When the gas-phase dissociative ionization e⁻ + Mo(NtBu)2Br → Mo(NtBu)2 + Br⁺ + 2 e⁻ is calculated with B2GP-PLYP-D3(BJ)//ωB97X-D3(BJ) (remark: not checked against measurements; spin-contaminated; a ground state's spin is unsure), the E$_{th}$ (thermochemical, 0 K) is 15.94 eV.
When F⁺ fragment ion production via e⁻ + CFCl$_{2}$ → CCl$_{2}$ + F⁺ + 2e⁻ in the gas phase is calculated with r2SCAN-D4//ωB97X-D3(BJ) (remark: not checked against measurements), the E$_{th}$ (thermochemical, 0 K) is 21.92 eV.
We ran r2SCAN-D4//ωB97X-D3(BJ) on the gas-phase dissociative electron attachment e⁻ + SiH2(OMe2) → SiH2⁻ + Me2O (remark: not checked against measurements) and found that its E$_{th}$ (thermochemical, 0 K) is -0.47 eV.
When the gas-phase ion-pair formation e⁻ + GeMe(OMe)3 → Ge(OMe)3⁺ + CH3⁻ + e⁻ is calculated with B2GP-PLYP-D3(BJ)//ωB97X-D3(BJ) (remark: not checked against measurements), the E$_{th}$ (thermochemical, 0 K) is 10.43 eV.
We ran PBE0-D3(BJ)//ωB97X-D3(BJ) on gas-phase negative ion formation via e⁻ + CClI$_{2}$ → CClI⁻ + I (remark: not checked against measurements) and found that its E$_{th}$ (thermochemical, 0 K) is -0.05 eV.
When the gas-phase dissociative electron attachment e⁻ + GaH2(NHtBu) → GaH(NHtBu) + H⁻ is calculated with B2GP-PLYP-D3(BJ)//ωB97X-D3(BJ) (remark: not checked against measurements), the E$_{th}$ (thermochemical, 0 K) is 2.88 eV.
When the gas-phase dissociative electron attachment e⁻ + TiCl4(PH3) → TiCl3(PH3)⁻ + Cl is calculated with ωB97M-V//ωB97X-D3(BJ) (remark: not checked against measurements; far from the other functionals), the E$_{th}$ (thermochemical, 0 K) is 1.04 eV.
When the gas-phase dissociative ionization e⁻ + Ti(SiMe3)Cl3 → Ti(SiMe3)Cl2⁺ (rearranged) + Cl + 2 e⁻ is calculated with ωB97M-V//ωB97X-D3(BJ) (remark: not checked against measurements; a ground state's spin is unsure), the E$_{th}$ (thermochemical, 0 K) is 10.94 eV.
When the gas-phase dissociative electron attachment e⁻ + GaCl2(OtBu) → GaCl2 + OtBu⁻ is calculated with r2SCAN-D4//ωB97X-D3(BJ) (remark: not checked against measurements), the E$_{th}$ (thermochemical, 0 K) is 1.82 eV.
We ran CCSD(T)//ωB97X-D3(BJ) on the gas-phase dissociative electron attachment e⁻ + SnHMe → SnH⁻ + CH3 (remark: not checked against measurements) and found that its E$_{th}$ (thermochemical, 0 K) is 1.13 eV.
We ran ωB97M-V//ωB97X-D3(BJ) on the gas-phase dissociative electron attachment e⁻ + Ru(EtCp) → Ru + EtCp⁻ (remark: not checked against measurements; an atom's spin-orbit lowering may be too small) and found that its E$_{th}$ (thermochemical, 0 K) is 1.61 eV.
When the gas-phase dissociative electron attachment e⁻ + GaH2(OMe) → GaH2⁻ + OCH3 is calculated with ωB97M-V//ωB97X-D3(BJ) (remark: not checked against measurements), the E$_{th}$ (thermochemical, 0 K) is 2.76 eV.